Simulation summary

At the r²SCAN+rVV10 level, orthorhombic Sc4S3 in Cmmm shows a magnetic moment of 0.0 μB per atom.

When Er2Si2O7 (P21/c) is measured, the density is 5.82 g/cm³ (type D (monoclinic), powder, 293 K, pycnometer). At the r2SCAN meta-GGA level, monoclinic Er2Si2O7 in P2_1/c shows a ρ of 6.03 g/cm3 and an energy relative to competing phases of -24 meV atom⁻¹.

At the r²SCAN+rVV10 level, triclinic ordered Ag2Te0.5Se2.5 in P-1 shows an atomic volume of 24 Å³/atom.

At the r2SCAN meta-GGA level, the monoclinic WCdMg2O6(10-2) surface in P2_1 shows a specific surface energy of 1.1 J/m^2.

Experimentally, AlTi (L1_0, P4/mmm) has a cohesive energy of 4.51 eV per atom. Experimentally, AlTi (γ, P4/mmm) has a density of 3.83 g/cm³. According to r²SCAN+rVV10, L10 AlTi (spin-paired calculation) has a ρ of 3.89 g/cm3, an atomisation energy per atom of 4.77 eV per atom and a N(E_F) of 0.776 per eV per atom.

According to an optimally tuned hybrid (PBE-based), Cu2MgSnTe4 in I-42m has a tuned short-range exact-exchange mixing parameter of 33.0 % and a mean-square spread of the Wannier orbital chosen for optimal tuning of 3.06 Å².

According to r2SCAN meta-GGA, the hexagonal Hf2GeN(20-21) surface in P6_3/mmc has a specific surface energy of 1.6 J/m^2.

At the r2SCAN meta-GGA level, the tetragonal Al4La(112) surface in I4/mmm shows a specific surface energy of 0.8 J/m^2.

At the PBE0 level, K2NaAlAs2 in Ibam shows a magnetic moment of 0.0 μB per atom.

According to r2SCAN meta-GGA, monoclinic Lu7Y8RuO32 in Cm has a modulus of rigidity (G) of 68 GPa and a Young's modulus (Y) of 179 GPa.

At the r2SCAN meta-GGA level, tetragonal AuO2 in P4_2/mnm shows a magnetic moment of 0.0 μB per atom.

According to r2SCAN meta-GGA, monoclinic GaPtY2 in P2_1/m has a bulk modulus B of 85 GPa.

At the r2SCAN meta-GGA level, Y4Co3Ga16 in P4/mmm shows a calculated band gap of 0.0 eV.

According to G0W0@r²SCAN, inverse spinel SnZn2O4 in Imma (start: r²SCAN) has a lowest direct QP gap from one-shot GW starting from r2SCAN of 3.30 eV and a smallest vertical gap minus band gap by single-shot GW on r2SCAN orbitals of 0.04 eV.

At the r2SCAN meta-GGA level, the (101) surface of Sm2Pd5Cu5 in Pmmm shows a specific surface energy of 1.6 J/m^2.

In the lab, V2O3 (R-3c) shows a density of 4.87 g/cm³ (293 K). According to r²SCAN+U, orthorhombic V2O3 in Ibca has a ρ of 4.78 g/cm3 and an energy relative to competing phases of -45 meV atom⁻¹.

At the r2SCAN meta-GGA level, rhombohedral Mo2TaTi2 in R-3m shows a formation energy of -0.1 eV per atom.

At the HSE06 hybrid DFT level, monoclinic C2F4 in P2_1/c shows a calculated band gap of 6.7 eV.

At the r2SCAN meta-GGA level, tetragonal Co2BaSi2 in I4/mmm shows a current spin polarisation (positive for majority spin) of 0.00 %, a smallest principal value of the plasma frequency tensor of 2.70 eV, a free-carrier plasma frequency along the direction where it is highest of 3.58 eV, a ρ_0λ of 26.2 10⁻¹⁶ Ω m², a resistivity times electron mean free path along the axis where the product is smallest of 20.4 10⁻¹⁶ Ω m² and a product of bulk resistivity and mean free path along the least favourable axis of 30.4 10⁻¹⁶ Ω m².

According to HSE06 hybrid DFT, monoclinic Ga5P3Te3 in Pc has a formation energy of -0.4 eV per atom.

According to r2SCAN meta-GGA, orthorhombic AlTcHo in Imma has a ρ of 8.68 g/cm3, an energy relative to competing phases of -3 meV atom⁻¹ and a N(E_F) of 0.63 per eV per atom.

According to r2SCAN meta-GGA, orthorhombic La2O5C in Ama2 has a magnetic moment of 0.0 μB per atom.

According to r2SCAN meta-GGA, the cubic Pd3NaB(110) surface in Pm-3m has a vacuum work function of 3.8 eV.

At the r2SCAN meta-GGA level, trigonal Ru3Ta2Mg in P-3m1 shows a ρ of 12.50 g/cm3, an energy relative to competing phases of -60 meV atom⁻¹, an atomisation energy per atom of 6.60 eV per atom and a N(E_F) of 0.12 per eV per atom.